{"compound": "Lu2Zr2Se7", "space_group": "Fd-3m", "method": "HSE06", "density [g/cm³]": 6.164, "mean distance to the nearest neighbour [Å]": 2.719, "lattice constant a [Å]": 13.27, "mean distance from the Se site to its first shell of neighbours [Å]": 2.714}
{"compound": "cubic NiZrF₆", "space_group": "Fm3̄m, #225", "system": "under biaxial strain of +0.75% in the (001) plane", "method": "HSE06", "density [g/cm³]": 3.354, "mean distance to the nearest neighbour [Å]": 2.006, "shortest distance from Zr to its first shell of neighbours [Å]": 2.006, "longest distance from Zr to its first shell of neighbours [Å]": 2.013, "strain normal to the (001) plane [%]": -0.209}
{"compound": "monoclinic Bi₄Te₄SeS", "space_group": "P2/m, #10", "method": "r2SCAN+rVV10", "density [g/cm³]": 7.463, "mean distance to the nearest neighbour [Å]": 3.033, "lattice constant a [Å]": 7.411, "lattice constant b [Å]": 4.280, "lattice constant c [Å]": 10.52, "β of the conventional cell [°]": 103.5}
{"compound": "cubic TaNi₂", "space_group": "Fd3̄m, #227", "method": "r2SCAN", "density [g/cm³]": 13.10, "mean distance to the nearest neighbour [Å]": 2.510, "lattice constant a [Å]": 6.714, "mean distance from Ni to its 6 nearest neighbours [Å]": 2.374}